Simulation summary

We ran PBEsol on Mg₂ZrSnO₆ [Fm3̄m] and found that its wavenumber of the lowest-lying optical phonon at the Brillouin zone centre (negative if imaginary) is -304.5 cm-1 and its birefringence Δn (ne − no) is 0.000.
When FeCoPt₂B₂ [Fmm2] is calculated with LDA, the magnetization M is 0.5 Bohr magnetons per atom.
When ordered WSe₁.₇₅Te₀.₂₅ [P3m1] (biaxially strained by +3% in the (0001) plane, cell otherwise fixed) is calculated with PBE, the calculated bandgap is 0.4 eV.
When In3PAs2 [P63mc] is calculated with GFN1-xTB (tight binding), the wavenumber of the lowest-lying optical phonon at the Brillouin zone centre (negative if imaginary) is 18.49 cm-1.
We ran PBE on Li₄PbSe₂I₂ [P4/mmm] (+1.2% uniaxial deformation along [100]) (remark: doubtful) and found that its mean clamped-ion dielectric constant is 5.679 and its direction-averaged n(0) is 2.383.
We ran GW (G0W0 from PBE) on scandium tantalate [P4̄m2] and found that its calculated minimum direct band gap is 4.088 eV.
We ran PET-OMat-S (machine-learned potential) on Zr₃AlN [Pm3̄m] and found that its volume per atom is 18 Å3/atom.
When TiTaCu₂ [Fm3̄m] is calculated with PBE (remark: without LO-TO splitting), the highest Γ-point phonon frequency is 224 cm-1.